Calculated properties

Task: estimate the r2SCAN+rVV10 result for an Al atom (in C2H6Al; bonded to 2 C, and to 2 O and 2 Mg of the surface) of the adsorbed product of the step AlMe3 → AlMe2* + Me* on pristine MgO(100) (adsorption density 0.71 nm⁻²) (remark: the product may have lower forms).
Answer: aluminum–carbon bond length 1.96 Å, shortest adsorbate–surface Al–O distance 1.88 Å, largest Al(adsorbate)–O(surface) bond distance 1.92 Å, shortest adsorbate–surface Al–Mg distance 2.49 Å, largest Al(adsorbate)–Mg(surface) bond distance 2.50 Å and vertical distance above the highest heavy atom of the adsorbate-free surface 1.7 Å